DFT results

| compound | symmetry | functional | result | observed |
|---|---|---|---|---|
| rhombohedral InGaSSe | R3m | PET-OMat-S+D3(BJ) (machine-learned potential) | single-crystal elastic constant C44 10.86 GPa; ν (Hill average) 0.250 | - |
| tetragonal LaYSbO2 | I4mm | MACE-MPA-0 (machine-learned potential) | single-crystal elastic constant C44 11.12 GPa; ν (Hill average) 0.363; longitudinal wave speed c_L in a polycrystal 4.192 km/s; transverse elastic wave velocity in the polycrystal 1.942 km/s; elastic-constant Debye temperature T_D 234.9 K | - |
| MnFe6Pt2Ni | P4mm | PET-OMat-S (machine-learned potential) | single-crystal elastic constant C44 96.23 GPa; ν (Hill average) 0.330 | - |
| rhombohedral IrPt3Sb8 | R-3 | PET-MAD-S 1.6 (machine-learned potential) | single-crystal elastic constant C44 61.09 GPa; ν (Hill average) 0.279 | - |
| ScPdSn | P-62m | PET-OMAD-S (machine-learned potential) | single-crystal elastic constant C44 62.27 GPa; maximum zone-centre vibrational frequency of the computational cell 217.6 cm-1; ν (Hill average) 0.314; longitudinal wave speed c_L in a polycrystal 4.677 km/s; transverse elastic wave velocity in the polycrystal 2.435 km/s; elastic-constant Debye temperature T_D 304.4 K | - |
| cubic MgPdAuZn | F-43m | PBEsol | single-crystal elastic constant C44 69.25 GPa; ν (Hill average) 0.414 | - |
| CrCo8 | I4/mmm | MACE-MPA-0 (machine-learned potential) | single-crystal elastic constant C44 150.2 GPa; maximum zone-centre vibrational frequency of the computational cell 223.6 cm-1; ν (Hill average) 0.272; longitudinal wave speed c_L in a polycrystal 6.311 km/s; transverse elastic wave velocity in the polycrystal 3.533 km/s; elastic-constant Debye temperature T_D 528.8 K | - |
| tetragonal LaY3Ag2 | P4/mmm | MACE-MPA-0 (machine-learned potential) | single-crystal elastic constant C44 29.46 GPa; ν (Hill average) 0.265; longitudinal wave speed c_L in a polycrystal 3.495 km/s; transverse elastic wave velocity in the polycrystal 1.975 km/s; elastic-constant Debye temperature T_D 215.8 K | - |
| rhombohedral Mg3V2O8 | R-3m | PBEsol | single-crystal elastic constant C44 66.46 GPa; ν (Hill average) 0.269; longitudinal wave speed c_L in a polycrystal 7.639 km/s; transverse elastic wave velocity in the polycrystal 4.291 km/s; elastic-constant Debye temperature T_D 640.0 K | - |
| tetragonal SnTe2 | P42/nmc | r²SCAN+D3(BJ) | single-crystal elastic constant C44 7.20 GPa; ν (Hill average) 0.327 | - |
| tetragonal Mg3La4Ge | P4/mmm | PET-MAD-S 1.6 (machine-learned potential) | single-crystal elastic constant C44 20.80 GPa; ν (Hill average) 0.301; longitudinal wave speed c_L in a polycrystal 3.711 km/s; transverse elastic wave velocity in the polycrystal 1.980 km/s; elastic-constant Debye temperature T_D 211.3 K | - |
| Ni5Cu7 | P3m1 | SevenNet-0 (machine-learned potential) | single-crystal elastic constant C44 37.31 GPa; ν (Hill average) 0.360 | - |
| chalcopyrite ZnSiP2 | I-42d | PET-OMAD-S (machine-learned potential) | single-crystal elastic constant C44 69.27 GPa; ν (Hill average) 0.254; longitudinal wave speed c_L in a polycrystal 6.816 km/s; transverse elastic wave velocity in the polycrystal 3.915 km/s; elastic-constant Debye temperature T_D 487.6 K | Debye temperature = 445 K (chalcopyrite, calorimetric, 0 K value, low-temperature specific heat) |
| rhombohedral NiCuSn6 | R-3 | SevenNet-0 (machine-learned potential) | single-crystal elastic constant C44 3.39 GPa; ν (Hill average) 0.469; longitudinal wave speed c_L in a polycrystal 2.928 km/s; transverse elastic wave velocity in the polycrystal 0.705 km/s; elastic-constant Debye temperature T_D 83.64 K | - |
| CoAg2Cu3 | P-3m1 | EAM (force field) | single-crystal elastic constant C44 30.13 GPa; ν (Hill average) 0.372; longitudinal wave speed c_L in a polycrystal 4.245 km/s; transverse elastic wave velocity in the polycrystal 1.919 km/s; elastic-constant Debye temperature T_D 267.9 K | - |
| NbRhPtCu | I-4m2 | PET-MAD-S 1.6 (machine-learned potential) | single-crystal elastic constant C44 97.19 GPa; ν (Hill average) 0.328; longitudinal wave speed c_L in a polycrystal 5.022 km/s; transverse elastic wave velocity in the polycrystal 2.539 km/s; elastic-constant Debye temperature T_D 347.4 K | - |